HISS run on Ir4Mg3Nb [P4/mmm] finished: calculated energy gap = 0.00 eV